compound & symmetry & functional & remark & formation energy referenced to the I-42d phases of In2GeO and In2SiO [meV atom⁻¹] \\
\hline
In4SiGeO2 & C2, monoclinic & optB88-vdW & doubtful: it includes the strain energy of another functional's geometry & 0.898 \\
In8Si3GeO4 & C2, monoclinic & r²SCAN & - & 0.416 \\